r2SCAN meta-GGA predicts that Ta at the Σ11 (113)[1-10] symmetric tilt grain boundary in fcc Rh (one solute atom per 0.84 nm²) (remark: this method missed its lab check) has a minimum segregation energy over all sites, relative to a substitutional site in bulk Rh (negative if bound) of -0.02 eV.